Calculated properties

| crystal | case | theory | remark | 0 K dissociation energy [eV] |
|---|---|---|---|---|
| breakup of the free negative ion BHCl₂⁻ into BCl₂⁻ and H fragments | - | ωB97M-V//ωB97X-D3(BJ) | not checked against measurements | 3.24 |
| gas-phase dissociation Mo(CO)5(CNMe)⁺ → Mo(CO)4(CNMe) + CO⁺ | CNMe: methyl isocyanide | ωB97M-V//ωB97X-D3(BJ) | not checked against measurements; far from the other functionals | 8.63 |